With transition-state theory on optB88-vdW//r2SCAN+rVV10, we obtain for the reaction HfCp2Cl2 → C10H9Cl2Hf* + H* (by C-H scission; HfCp2Cl2 = dichlorobis(cyclopentadienyl)hafnium) at a full inhibitor layer of acetylacetone (enol) (bound by Hacac → C5H7O2* + ½ H2; 2.5 per nm²) on bare Ru(0001) (1.57 nm² cell, gas at 10 Pa) (remark: not checked against measurements; an unconfirmed saddle; the inhibitors move aside, over an unknown barrier; with estimated vibrations) a base-10 logarithm of the unimolecular rate constant from the adsorbed state in s⁻¹ at 250 °C of -4.4.